Simulation summary

## K-doped perovskite CaTiO3 with 1 V_O (2 K_Ca per 8 f.u.), lowest in energy of the configurations tested, no applied stress, space group Pm
r2SCAN+rVV10 results
remark: not checked against measurements
effective coordination number (ECN) of potassium: 11.1
largest potassium shift from the ideal position: 0.04 Å
average Ti bond length: 1.933 Å
shortest Ti–ligand distance: 1.833 Å
effective coordination number (ECN) of titanium: 5.6
largest titanium shift from the ideal position: 0.15 Å